Crystal & Space group & Method & Tuned short-range exact-exchange admixture [%] & Wannier spread Ω of the orbital used for tuning [Å²] \\
\hline
Ag3RhCl6 & R3 & an optimally tuned hybrid (PBE-based) & 37.1 & 1.33 \\